DFT results

Task: estimate the PBEsol on HSE06 geometries result for a complex of a phosphorus dopant on a silicon site and the hydrogen interstitial in sinoite (Si₂N₂O) (charge -1, spin 1/2, about C1 symmetry, nucleus: Si with 1 O at 1.62 Å and 3 N at 1.72 to 1.73 Å, 2.74 Å from the atom with the most spin) (remark: this charge is never the stable one; the isotropic part lacks core polarization).
Answer: Si-29 contact hyperfine constant -12.0 MHz and b(²⁹Si) (A∥ = a + 2b) -0.96 MHz

Task: estimate the HSE06-D3(BJ)//r2SCAN+rVV10 result for the reaction O-Mg(C5H5)* + H2O → O-Mg(OH)* + CpH (co-reactant's ligand exchange; following O-H* + MgCp2 → O-Mg(C5H5)* + CpH; the grafted Mg is bonded to one O and two OH of the surface) on MgO(111) hydroxylated to 13.1 bridging OH per nm² (surface cell area 0.91 nm²) (remark: not checked against measurements).
Answer: energy of adsorption before reaction, with negative values for bound states -0.74 eV, reaction energy with both reactants and products at infinite separation 0.46 eV, energy change from separated reactants to products still adsorbed on the surface 0.05 eV and E_des (product) 0.40 eV